Computed values

orthorhombic GeSe, Bi_Se center; DD-RSH-CAM (remark: a further charge may be stable; this method missed its lab check); lowest value of q among the stable charge states -1 e
GeAsSe (Pnna), interstitial B; DD-RSH-CAM (remark: a lower state may be missing; a further charge may be stable; this method missed its lab check); lowest value of q among the stable charge states -3 e
As2Se3 (C2/m), Ag_As center, Wyckoff letter i, multiplicity 4, bonded to 6 Se, mean bond length 2.68 Å; r2SCAN+rVV10 with HSE06 band edges (remark: a charge may not be stable; a further charge may be stable; this method missed its lab check); lowest value of q among the stable charge states -4 e
InAl3As4 (P-43m), Ni_Al center, atomically ordered alloy; r2SCAN with HSE06 band edges (remark: this method missed its lab check); lowest value of q among the stable charge states -2 e
Bi3SbTe6 (R-3m), Sn_Te center, ordered alloy, Wyckoff position 6c coordinated by 3 Bi atoms at 3.07 Å on average; DD-RSH-CAM (remark: a further charge may be stable; this method missed its lab check); lowest value of q among the stable charge states -2 e
Al7BN8 (Cm), Ir_Al center, chemically ordered alloy, 4b site, 4 N neighbors, mean bond length 1.90 Å; hybrid DFT (HSE06); lowest value of q among the stable charge states -4 e
ferroelectric LiTaO3, Cu_Ta center; hybrid DFT (HSE06) (remark: a further charge may be stable; this method missed its lab check); lowest value of q among the stable charge states -4 e
orthorhombic Sb2Se3 (Pnma), Gd_Sb center, Wyckoff 4c, CN = 6 (Se), d_avg = 2.95 Å; hybrid DFT (HSE06) (remark: a charge may not be stable; the carriers may be the host's own); lowest value of q among the stable charge states -2 e
alpha-Ga2O3, Rh_Ga center; DD-RSH-CAM (remark: a further charge may be stable); lowest value of q among the stable charge states -1 e
cubic CaF2, Cr_i center; DD-RSH-CAM (remark: a lower state may be missing; a further charge may be stable; this method missed its lab check); lowest value of q among the stable charge states -4 e
rhombohedral BaTiO3, Mo_i center; r2SCAN with HSE06 band edges (remark: a lower state may be missing; a further charge may be stable); lowest value of q among the stable charge states 0.00 e
InAl3P4 (P-43m), Sb_In center, atomically ordered alloy; hybrid DFT (HSE06) (remark: a charge may not be stable); lowest value of q among the stable charge states -1 e
Ga7AlAs8 (F-43m), Pt_Al center, atomically ordered alloy; hybrid DFT (HSE06) (remark: a charge may not be stable); lowest value of q among the stable charge states -2 e
rutile MgF2 (P42/mnm), Ag_i center; DD-RSH-CAM (remark: a lower state may be missing; a further charge may be stable; the guest may have taken a host atom's site; this method missed its lab check); lowest value of q among the stable charge states -1 e
cubic boron arsenide (F-43m, no. 216), erbium at the boron position; DD-RSH-CAM; lowest value of q among the stable charge states 0.00 e
stibnite Sb2S3, Na_Sb center, Wyckoff 4c, CN = 6 (S), d_avg = 2.84 Å; DD-RSH-CAM (remark: a lower state may be missing); lowest value of q among the stable charge states -2 e